Simulation summary

Compound; Symmetry; System; Theory; Calculated band gap at the surface [eV]
monoclinic BaP₂; P2₁/c; (001) surface plane, P-terminated, with Ba and P beneath; r2SCAN+rVV10; 0.00
tetragonal MgCuAs; P4/nmm; (101) surface plane, Mg-terminated, with Cu beneath; r2SCAN; 0.00
rhombohedral Ca₃CoIrO₆; R-3c; (11-20) surface plane, terminated by 2 Ca, with 2 O beneath; r2SCAN; 0.26
La3NbO7; Pnma; (110) surface, ending in half a plane of O over O, O, 2 O, 2 O, 2 La, La2Nb2, 2 La, 2 O, 2 O, O, O, 2 O and O; r2SCAN; 3.30
monoclinic Bi₃AsS₆; P2₁/m; (10-2) surface plane, S-terminated, with S and BiAsS₂ beneath; r2SCAN+rVV10; 0.26
triclinic C₇H₁₂Li₂O₁₁S; P-1; (100) surface plane, terminated by a half layer of H, with a half layer of H₄O₄, H, HO, 2 C, a half layer of H and O beneath; r2SCAN+rVV10; 2.91
orthorhombic Ca₂BN₂H; Pnma; (210) surface plane, N-terminated, with H beneath; r2SCAN; 3.26
La2Ti2O7; Cmc21; (110) surface, ending in O over Ti and O; r2SCAN; 3.29
defect spinel Zn₂Ti₃O₈; -; (100) surface plane, Zn-terminated, with TiO₄ beneath; r2SCAN; 2.89
Cd2Sn2SbP3; C2; (001) surface, ending in half a plane of Sb over Cd; r2SCAN+rVV10; 0.46
monoclinic LiSr₂Al(CN₂)₄; C2/c; (11-1) surface plane, LiAl-terminated, with 3 N beneath; r2SCAN; 3.20
Pb3SnTe4; P4/mmm; (110) surface, ending in Pb3SnTe4 over Pb3SnTe4; r2SCAN+rVV10; 0.51